According to r2SCAN, an O atom (bonded to 2 In, 1 Ga and 1 Zn; 3.17 Å from the defect) at an O vacancy holding one H (charge -1; as H on metal; the missing O was bonded to 3 In; nearest metals In at 1.6 Å, In at 2.1 Å, In at 2.2 Å, Ga at 2.9 Å and Ga at 3.5 Å) in a-InGaZnO4 model prepared by cooling at 3 K/ps (remark: such values missed their lab check; a learned potential made the glass; metals trap two of the electrons, and in HSE06 such forms are almost never as stable as charge +1; the sign means little, as η is near 1) has a C_Q(¹⁷O) of -1.51 MHz and an asymmetry parameter of the nuclear quadrupole interaction of 0.92.